Q: What does PBEsol ΔSCF on r²SCAN+rVV10 geometries give for an F atom (in C4F4; bonded to C; F-C 1.35 Å; one of 2 alike) of reacted hexafluorobutadiene (split into C4F4 (on O and Zr) and 2 × F (on Zr)) on clean monoclinic ZrO2(-111) surface (θ = 0.75 nm⁻²) (remark: not checked against measurements; other products may be lower)?
A: The core-level F 1s binding-energy shift (relative to F bonded to C in gaseous C4F6, a weighted mean over 6 such atoms) is -2.14 eV.

Task: estimate the PBEsol ΔSCF on r²SCAN+rVV10 geometries result for an F atom (bonded to C; F-C 1.36 Å; one of 3 alike) of intact adsorbed hexafluorobutadiene on bare AlN(10-10) surface (θ = 1.08 nm⁻²) (remark: not checked against measurements; at best metastable, as a reacted form is lower).
Answer: F 1s core-level shift vs. the mean of the 3 F atoms bonded to C in gas-phase C4F6 -2.82 eV

Q: What does PBEsol ΔSCF on r²SCAN+rVV10 geometries give for an F atom (bonded to C, and to Ta of the surface) of intact adsorbed CHF3 on clean, distorted cubic TaN(100) surface (θ = 0.65 nm⁻²) (remark: not checked against measurements; the thin slab distorts; the surface is metastable, as it has a lower form; the slab is probably too thin, so it may be 0.4 eV off)?
A: The F 1s binding energy shift relative to F bonded to C in gas-phase CHF3 (work function of the adsorbate-free surface added) is -2.11 eV.

Q: What does PBEsol ΔSCF on r²SCAN+rVV10 geometries give for an F atom (in F4S, which has no bond to the surface; bonded to S; accepting an H bond from N; one of 2 alike) of reacted SF6 (split into F4S (with no bond to the surface) and 2 × F (on Si)) on (NH2 + H)/Si(100)-(2×1) (one pair per dimer, all NH2 on one side of the row) (θ = 0.85 nm⁻²) (remark: not checked against measurements; other products may be lower)?
A: The chemical shift ΔE_b of the fluorine 1s binding energy relative to fluorine bonded to sulfur in SF6 vapour is -4.51 eV.

Task: estimate the RPBE ΔSCF on r²SCAN+rVV10 geometries result for an F atom (in C5H2F5O2; bonded to C; one of 4 alike) of reacted hexafluoroacetylacetone (enol) (split into C5H2F5O2 (on Ti) and F (on Ti)) on bare TiN(100) surface (θ = 0.86 nm⁻²) (remark: not checked against measurements; other products may be lower).
Answer: core-level F 1s binding-energy shift (relative to F bonded to C in gaseous Hhfac, a mean over 6 such atoms, after adding the adsorbate-free surface's work function) -2.83 eV

Task: estimate the r²SCAN ΔSCF on r²SCAN+rVV10 geometries result for an F atom (in C5HF6O2; bonded to C; F-C 1.31 Å; one of 2 alike) of reacted hexafluoroacetylacetone (enol) (split into C5HF6O2 (on Ga and N) and H (on N)) on bare GaN(10-10) (coverage 1.01 per nm²) (remark: not checked against measurements; other products may be lower).
Answer: core-level F 1s binding-energy shift relative to F bonded to C in gaseous Hhfac, a mean over 3 such atoms -0.93 eV, initial-state part of the F 1s shift (relative to F bonded to C in gaseous Hhfac, a mean over 3 such atoms) 0.17 eV and final-state (screening) part of the F 1s shift (relative to F bonded to C in gaseous Hhfac, a mean over 3 such atoms) -1.10 eV

Task: estimate the HSE06 ΔSCF on r²SCAN geometries result for an In substitutional paired with the F interstitial in Ge-I (at the measured lattice, charge 0, atom: F with 1 Ge at 1.85 Å and 1 In at 2.14 Å, part of the defect) (remark: such values missed their lab check, which had only other elements; one k-point can split like atoms by about 0.3 eV).
Answer: F 1s core-level binding energy shift relative to interstitial F in charge state -1 3.03 eV

Q: What does PBEsol ΔSCF on r²SCAN+rVV10 geometries give for an F atom (bonded to Si) of intact adsorbed SiF4 on clean monoclinic HfO2(001) surface (θ = 0.95 nm⁻²) (remark: not checked against measurements; the surface is metastable, as it has a lower form; at best metastable, as a reacted form is lower; a bond of the surface opens)?
A: The chemical shift ΔE_b of the fluorine 1s binding energy relative to fluorine bonded to silicon in SiF4 vapour is -1.79 eV.